With ωB97M-V//ωB97X-D3(BJ), we obtain for gaseous Co(acac)(C4H6) (name: (acetylacetonato)(butadiene)cobalt) (remark: not checked against measurements; a ground state's spin is unsure; spin-contaminated) a vertical detachment energy of the anion of 1.52 eV.
Calculations on gaseous Fe(CO)3(NCMe) (name: (acetonitrile)tricarbonyliron) with ωB97M-V//ωB97X-D3(BJ) (remark: not checked against measurements; the double hybrid and the other functionals disagree) yield a vertical detachment energy of the isomerized anion of 2.18 eV.
With ωB97M-V//ωB97X-D3(BJ), we obtain for gaseous SiF3(hmds) (name: (bis(trimethylsilyl)amino)trifluorosilane) (remark: not checked against measurements; the ion is at best metastable) a vertical detachment energy of the anion of 2.09 eV.
With CCSD(T)//ωB97X-D3(BJ), we obtain for gaseous CoMe(CO)3 (name: tricarbonyl(methyl)cobalt) (remark: not checked against measurements; spin-contaminated) a vertical detachment energy of the anion of 2.46 eV.
Calculations on gaseous MnCp(CO)2(PH3) (name: dicarbonyl(cyclopentadienyl)(phosphine)manganese) with ωB97M-V//ωB97X-D3(BJ) (remark: not checked against measurements) yield a vertical detachment energy (VDE) of the anion as a loosely bound fragment complex of 1.65 eV.
With ωB97M-V//ωB97X-D3(BJ), we obtain for gaseous TeCl(NEt2) (name: chloro(diethylamido)tellurium) (remark: not checked against measurements; spin-contaminated) a vertical detachment energy of the anion of 2.96 eV.
Calculations on gaseous CoCp(CO)(NMe3) (name: carbonyl(cyclopentadienyl)(trimethylamine)cobalt) with ωB97M-V//ωB97X-D3(BJ) (remark: not checked against measurements; spin-contaminated) yield a vertical detachment energy (VDE) of the anion as a loosely bound fragment complex of 1.42 eV.